Simulation summary

Formula, Space group, Theory, Result
stannite-type Cu₂GeHgS₄, -, r2SCAN, valence band edge slope dE_v/dT at 300 K with fixed lattice parameters -0.05 meV/K; fixed-lattice zero-point renormalisation of the valence band edge 12 meV; fixed-lattice ΔE_VBM(300 K) -5 meV
Se₃SiTl₂, P1̄, r2SCAN, valence band edge slope dE_v/dT at 300 K with fixed lattice parameters 0.27 meV/K; fixed-lattice zero-point renormalisation of the valence band edge 46 meV; fixed-lattice ΔE_VBM(300 K) 111 meV
LiNbO2, P63/mmc, r2SCAN, conduction band edge slope dE_c/dT at 300 K with fixed lattice parameters -0.42 meV/K; ZPR_c at fixed lattice constants -193 meV; CB edge energy shift ΔE_c at 300 K excluding lattice expansion -260 meV
2-MnP₄, -, r2SCAN, valence band edge slope dE_v/dT at 300 K with fixed lattice parameters 0.03 meV/K; fixed-lattice zero-point renormalisation of the valence band edge 18 meV; fixed-lattice ΔE_VBM(300 K) 23 meV
O₂SrZn, Pnma, r2SCAN, valence band edge slope dE_v/dT at 300 K with fixed lattice parameters 0.27 meV/K; fixed-lattice zero-point renormalisation of the valence band edge 256 meV; fixed-lattice ΔE_VBM(300 K) 298 meV
CuPt-ordered AlAs₂Ga, -, r2SCAN, valence band edge slope dE_v/dT at 300 K with fixed lattice parameters 0.18 meV/K; fixed-lattice zero-point renormalisation of the valence band edge 30 meV; fixed-lattice ΔE_VBM(300 K) 67 meV
In2TeSe4, I4/m, r2SCAN, valence band edge slope dE_v/dT at 300 K with fixed lattice parameters 0.55 meV/K; fixed-lattice zero-point renormalisation of the valence band edge 77 meV; fixed-lattice ΔE_VBM(300 K) 205 meV
delafossite CuInO2, R-3m, r2SCAN, valence band edge slope dE_v/dT at 300 K with fixed lattice parameters 0.11 meV/K; fixed-lattice zero-point renormalisation of the valence band edge 117 meV; fixed-lattice ΔE_VBM(300 K) 139 meV
Mo₃S₈W, P6̄m2, r2SCAN, conduction band edge slope dE_c/dT at 300 K with fixed lattice parameters -0.19 meV/K; ZPR_c at fixed lattice constants -42 meV; CB edge energy shift ΔE_c at 300 K excluding lattice expansion -76 meV
Ag₂AlGaSe₄, I4̄, r2SCAN, valence band edge slope dE_v/dT at 300 K with fixed lattice parameters 0.01 meV/K; fixed-lattice zero-point renormalisation of the valence band edge 29 meV; fixed-lattice ΔE_VBM(300 K) 19 meV
ZrTiO4, P2/c, r2SCAN, valence band edge slope dE_v/dT at 300 K with fixed lattice parameters 0.26 meV/K; fixed-lattice zero-point renormalisation of the valence band edge 234 meV; fixed-lattice ΔE_VBM(300 K) 270 meV
thortveitite-type O₇Si₂Y₂, -, r2SCAN, valence band edge slope dE_v/dT at 300 K with fixed lattice parameters 0.66 meV/K; fixed-lattice zero-point renormalisation of the valence band edge 425 meV; fixed-lattice ΔE_VBM(300 K) 530 meV
O₄Sr₂Zr, Pbam, r2SCAN, conduction band edge slope dE_c/dT at 300 K with fixed lattice parameters -0.27 meV/K; ZPR_c at fixed lattice constants -203 meV; CB edge energy shift ΔE_c at 300 K excluding lattice expansion -240 meV
CdMg₃Se₄, P4̄3m, r2SCAN, conduction band edge slope dE_c/dT at 300 K with fixed lattice parameters -0.28 meV/K; ZPR_c at fixed lattice constants -42 meV; CB edge energy shift ΔE_c at 300 K excluding lattice expansion -106 meV
FeSi2, Cmce, r2SCAN, valence band edge slope dE_v/dT at 300 K with fixed lattice parameters 0.12 meV/K; fixed-lattice zero-point renormalisation of the valence band edge 40 meV; fixed-lattice ΔE_VBM(300 K) 59 meV
alpha-AlF3, R-3c, r2SCAN, conduction band edge slope dE_c/dT at 300 K with fixed lattice parameters -0.43 meV/K; ZPR_c at fixed lattice constants -311 meV; CB edge energy shift ΔE_c at 300 K excluding lattice expansion -376 meV
chalcopyrite CuGaS₂, I4̄2d, r2SCAN, conduction band edge slope dE_c/dT at 300 K with fixed lattice parameters -0.19 meV/K; ZPR_c at fixed lattice constants -42 meV; CB edge energy shift ΔE_c at 300 K excluding lattice expansion -77 meV
Al₄CO₄, Cmc2₁, r2SCAN, conduction band edge slope dE_c/dT at 300 K with fixed lattice parameters -0.22 meV/K; ZPR_c at fixed lattice constants -171 meV; CB edge energy shift ΔE_c at 300 K excluding lattice expansion -205 meV
calciotantite (CaO₁₁Ta₄), -, r2SCAN, valence band edge slope dE_v/dT at 300 K with fixed lattice parameters 0.39 meV/K; fixed-lattice zero-point renormalisation of the valence band edge 285 meV; fixed-lattice ΔE_VBM(300 K) 349 meV
Al₂As₃Ga, Cc, r2SCAN, valence band edge slope dE_v/dT at 300 K with fixed lattice parameters 0.18 meV/K; fixed-lattice zero-point renormalisation of the valence band edge 33 meV; fixed-lattice ΔE_VBM(300 K) 71 meV
Cu₂S₃Si, Cmc2₁, r2SCAN, conduction band edge slope dE_c/dT at 300 K with fixed lattice parameters -0.40 meV/K; ZPR_c at fixed lattice constants -88 meV; CB edge energy shift ΔE_c at 300 K excluding lattice expansion -164 meV
CuGeSe₇Y₃, P6₃, r2SCAN, valence band edge slope dE_v/dT at 300 K with fixed lattice parameters 0.23 meV/K; fixed-lattice zero-point renormalisation of the valence band edge 42 meV; fixed-lattice ΔE_VBM(300 K) 89 meV
zinc-blende GaN, -, r2SCAN, valence band edge slope dE_v/dT at 300 K with fixed lattice parameters 0.16 meV/K; fixed-lattice zero-point renormalisation of the valence band edge 103 meV; fixed-lattice ΔE_VBM(300 K) 131 meV
3R-MoTe₂, -, r2SCAN, conduction band edge slope dE_c/dT at 300 K with fixed lattice parameters -0.20 meV/K; ZPR_c at fixed lattice constants -23 meV; CB edge energy shift ΔE_c at 300 K excluding lattice expansion -67 meV
orthorhombic BaO₃Ti, -, r2SCAN, valence band edge slope dE_v/dT at 300 K with fixed lattice parameters 0.19 meV/K; fixed-lattice zero-point renormalisation of the valence band edge 238 meV; fixed-lattice ΔE_VBM(300 K) 260 meV
Ge₂MgO₇Sr₂, P4̄2₁m, r2SCAN, valence band edge slope dE_v/dT at 300 K with fixed lattice parameters 0.82 meV/K; fixed-lattice zero-point renormalisation of the valence band edge 517 meV; fixed-lattice ΔE_VBM(300 K) 681 meV
Sc₂Se₃, Fddd, r2SCAN, valence band edge slope dE_v/dT at 300 K with fixed lattice parameters 0.06 meV/K; fixed-lattice zero-point renormalisation of the valence band edge 34 meV; fixed-lattice ΔE_VBM(300 K) 44 meV
rock-salt MgSe, Fm3̄m, r2SCAN, conduction band edge slope dE_c/dT at 300 K with fixed lattice parameters -0.03 meV/K; ZPR_c at fixed lattice constants -37 meV; CB edge energy shift ΔE_c at 300 K excluding lattice expansion -35 meV
FeP₄Si₄, P1, r2SCAN, conduction band edge slope dE_c/dT at 300 K with fixed lattice parameters -0.14 meV/K; ZPR_c at fixed lattice constants -41 meV; CB edge energy shift ΔE_c at 300 K excluding lattice expansion -63 meV
AsOSrZn, P3̄m1, r2SCAN, valence band edge slope dE_v/dT at 300 K with fixed lattice parameters 0.04 meV/K; fixed-lattice zero-point renormalisation of the valence band edge 50 meV; fixed-lattice ΔE_VBM(300 K) 50 meV
Se₃TeZn₄, P4̄3m, r2SCAN, valence band edge slope dE_v/dT at 300 K with fixed lattice parameters 0.16 meV/K; fixed-lattice zero-point renormalisation of the valence band edge 30 meV; fixed-lattice ΔE_VBM(300 K) 64 meV
AgCuGa₂Se₄, I4̄, r2SCAN, valence band edge slope dE_v/dT at 300 K with fixed lattice parameters -0.04 meV/K; fixed-lattice zero-point renormalisation of the valence band edge 12 meV; fixed-lattice ΔE_VBM(300 K) -3 meV